First-principles data

At the PBEsol level, GaAlN2 (P4/nmm) (+1.5% shear strain between [110] and [001]) shows a lowest optical phonon at the zone centre (negative if imaginary) of 157.1 cm⁻¹, a mean lattice thermal conductivity at 300 K of 17.82 W/(m K), a lattice thermal conductivity across the c axis at 300 K of 20.03 W/(m K), a lattice thermal conductivity along the c axis at 300 K of 13.40 W/(m K) and a mean lattice thermal conductivity at 300 K with a single isotope of each element of 17.91 W/(m K).
At the HSE06 level, In3VSe4 (I-43m, no. 217) shows a formation energy of -0.5 eV/atom.
At the PET-OMAD-S (machine-learned potential) level, Nb4V2CuAu3 (Amm2) shows a shear modulus (Hill average) of 48.25 GPa, a Young's modulus (Hill average) of 133.0 GPa, a highest zone-centre vibration of the computed cell of 281.0 cm⁻¹, an energy of mixing from Nb2VAu2 and Nb2VCu2 in the I4/mmm structure of -1.085 meV/atom, a Poisson's ratio (Hill average) of 0.379 and a longitudinal speed of sound in a polycrystal of 4.578 km/s.
At the BEEF-vdW level, CsKPdCl4 (Pmmm) (+3% biaxial strain in the (001) plane, other dimensions held) shows an energy relative to the unstrained cell of 4.297 meV/atom and a mean in-plane stress, positive in tension of 0.736 GPa.
At the r2SCAN level, Ta2PtCu3 (R-3m, no. 166) shows a volume of 14 Å³/atom.
At the HSEsol level, Zr2TiN (P63/mmc, no. 194) shows a theoretical band gap of 0.0 eV.
According to PET-OMAD-S+D3(BJ) (machine-learned potential), MgLa2HfO6 (R-3, no. 148) has a volume of 13 Å³/atom.
According to PET-OMat-S (machine-learned potential), BaFeO3 (Pm-3m, no. 221) (under biaxial strain of -0.75% in the (001) plane) has an energy relative to the unstrained cell of 1.069 meV/atom and a mean in-plane stress, positive in tension of -1.733 GPa.